DFT results

crystal, space group, functional, result
trigonal CsTl2Br3, "P-3m1, No. 164", DFT-HSE06, calculated bandgap 3.86 eV
monoclinic SnGeS3, "P21/c, No. 14", r2SCAN+rVV10, E_form -0.45 eV/atom